crystal, system, method, remark, result
CH3NH* → CH2NH* + H* on Al/Ru-terminated RuAl(110), -, r2SCAN+rVV10//rev-vdW-DF2, the same calculation in rev-vdW-DF2 missed its lab check; the slab's lower magnetic state isn't used, "E_TS − E_IS, with the adsorbed reactant as initial state 0.47 eV"
"Rh(100) surface reaction cyclo[CH(O)CH2CH2CHCHCH2CH2CH]* → 1,5-cyclooctadiene* + O*", "cod: 1,5-cyclooctadiene", optB88-vdW//rev-vdW-DF2, the same calculation in rev-vdW-DF2 missed its lab check, "E_TS − E_IS, with the adsorbed reactant as initial state 0.77 eV"
AlBrI–I bond-breaking step AlBrI2* → AlBrI* + I* on Al-terminated D023-ZrAl3(110), -, r2SCAN+rVV10//rev-vdW-DF2, the same calculation in rev-vdW-DF2 missed its lab check; the saddle is mainly another motion than the bond's breaking, "E_TS − E_IS, with the adsorbed reactant as initial state 0.03 eV; transition-state energy relative to the gas-phase reactant -2.63 eV"
Mo(acac)3* → Mo(acac)2* + acac* on B-precovered Mo(110) (24.0 B/nm²), "1.75 nm² cell, acac: acetylacetonate", rev-vdW-DF2, this method missed its lab check on clean surfaces' barriers; the search may have missed a lower arrangement of the layer; DFT didn't follow the whole path, "E_TS − E_IS, with the adsorbed reactant as initial state 0.76 eV; transition-state energy relative to the gas-phase reactant -1.48 eV"